Computed values

* InGaZnO4 with an amorphous structure, Zn atom (bonded to 4 O; 2.40 Å from the defect) at interstitial H (charge -1; as a hydroxyl; nearest metals Zn at 2.4 Å, Zn at 2.4 Å, Zn at 2.5 Å, In at 2.7 Å and Ga at 2.8 Å): r2SCAN (remark: not checked against measurements; a learned potential made the glass; metals trap two of the electrons, and in HSE06 such forms are almost never as stable as charge +1; includes a lasting rearrangement of the glass; without the cell's charged background, about 0.2 eV higher per unit of positive charge; with the core hole its sign may differ) initial-state Zn 1s binding energy relative to the average for zinc in the defect-free film 0.01 eV, initial-state contribution to the Zn 1s binding energy shift, referenced to the same atom with no defect present 0.43 eV